First-principles data

Task: estimate the PBEsol on HSE06 geometries result for Mg on B's site next to O on N's site in h-BN (P63/mmc) (at the measured lattice, charge +1, spin 1/2, about Cs symmetry, nucleus: N with 3 B at 1.44 to 1.45 Å, 2.43 Å from the atom with the most spin, mean of 2 alike, the lower in isotropic coupling's size of 2 such) (remark: the sign means little, as η is near 1).
Answer: ¹⁴N NQCC 0.32 MHz

Q: What does PBEsol on HSE06 geometries give for a nearest-neighbor Y_Al–V_N pair in w-aluminium nitride (charge 0, spin 1/2, about Cs symmetry, nucleus: N with 4 Al at 1.87 to 1.90 Å, 3.68 Å from the atom with the most spin, mean of 2 alike) (remark: the sign means little, as η is near 1)?
A: The ¹⁴N NQCC is -0.13 MHz.

Q: What does r2SCAN on HSE06 geometries give for N_O in bixbyite diindium trioxide (Ia-3, No. 206) (charge +2, spin 1/2, about C1 symmetry, nucleus: N with 1 O at 1.39 Å and 3 In at 2.29 to 2.32 Å, part of the defect and with the most spin)?
A: The ¹⁴N NQCC is -6.44 MHz and the spin-up minus spin-down electron count in the atom's Voronoi cell is 0.633 electrons.

Q: What does r2SCAN on HSE06 geometries give for Zn on Ga's site next to a vacancy of Ga in wurtzite GaN (P63mc) (charge -1, spin 3/2, about C1 symmetry, nucleus: N with 3 Ga at 1.93 Å, 3.6 Å from the atom with the most spin)?
A: The ¹⁴N NQCC is 3.62 MHz and the spin-up minus spin-down electron count in the atom's Voronoi cell is 0.779 electrons.